Calculations on a gold dopant on a platinum site (next to 8 Ni and 4 Pt) in orthorhombic Ni5Pt3 in No. 65 (1 in 12) with r2SCAN meta-GGA yield a N(E) within ~0.4 eV of E_F of 1.083 states/eV per atom, an electron spin polarization in an energy window around E_F of -67.88 %, a cell spin magnetic moment of 21.46 μ_B and a maximum local spin moment of 0.939 μ_B.

With GGA-PBEsol, we obtain for rhombohedral C3NY8 in No. 166 a N(E) within ~0.4 eV of E_F of 0.813 states/eV per atom.

With HSE06 hybrid DFT, we obtain for orthorhombic BiO8Sc2W in No. 65 a N(E) within ~0.4 eV of E_F of 0.099 states/eV per atom.

Calculations on Ga substituting for Ge (next to 3 Ge, 5 Mo and 2 Si) in Mo3Ge4Si2 in C2/m (1 in 12) with r2SCAN+SOC yield a N(E) within ~0.4 eV of E_F of 0.226 states/eV per atom.

With LAK, we obtain for an iridium dopant on a titanium site (12-fold site) in tetragonal Se4Ti5 in No. 87 (1 in 15) a N(E) within ~0.4 eV of E_F of 0.721 states/eV per atom.

With HSE06 hybrid DFT, we obtain for orthorhombic Cu2PbTe4Zn in No. 42 a N(E) within ~0.4 eV of E_F of 0.148 states/eV per atom.

Calculations on a neutral bismuth vacancy (9-fold site) in tetragonal Ba2Bi3Ca4F2 in No. 139 (33-atom cell) with r2SCAN+SOC yield a N(E) within ~0.4 eV of E_F of 0.564 states/eV per atom.

With vdW-DF3-opt2, we obtain for a neutral In vacancy in Hf6PdIn2 in P-62m (27-atom cell) a N(E) within ~0.4 eV of E_F of 1.023 states/eV per atom.